{"compound": "Co3 Cu1 Mn1 Zr1", "space_group": "R3m, #160", "method": "AM05", "electronic density of states near the Fermi level (within about 0.4 eV) [states/eV per atom]": 1.133, "DOS spin polarization near E_F [%]": -21.59, "maximum local spin moment [Bohr magnetons]": 2.389}
{"compound": "Ga1 Rh6 Sn4 Zn1", "space_group": "P6/mmm, #191", "system": "same cell size and shape as Co6ZnGaSn4", "method": "PBEsol", "electronic density of states near the Fermi level (within about 0.4 eV) [states/eV per atom]": 0.571}
{"compound": "Mo4 Ta1", "space_group": "P-1, #2", "method": "BEEF-vdW", "electronic density of states near the Fermi level (within about 0.4 eV) [states/eV per atom]": 0.531}
{"compound": "Al2 Ir6 Zn3 Zr1", "space_group": "Immm, #71", "method": "r2SCAN", "electronic density of states near the Fermi level (within about 0.4 eV) [states/eV per atom]": 0.214, "highest Γ-point phonon frequency of the simulation cell [cm-1]": 326.4, "enthalpy of mixing ΔH_mix from the Fm-3m end members Ir2ZnAl and Ir2ZnZr [meV/atom]": -2.377}